First-principles data

Task: estimate the r2SCAN+U result for CsCuWMo2O10 (P21/m).
Answer: ρ_calc 5.48 g cm⁻³ and ΔE vs. competing phases 29 meV per atom

Task: estimate the r2SCAN+rVV10 result for La4Sb3N (No. 122).
Answer: ρ_calc 6.22 g cm⁻³ and cohesive energy 5.22 eV per atom

Task: estimate the r²SCAN result for YNb3Se6 (No. 182).
Answer: ρ_calc 6.10 g cm⁻³, ΔE vs. competing phases -10 meV per atom and cohesive energy 5.20 eV per atom

Task: estimate the r²SCAN result for TlAgSi2O6 (No. 15).
Answer: ρ_calc 6.16 g cm⁻³, ΔE vs. competing phases 44 meV per atom and cohesive energy 5.10 eV per atom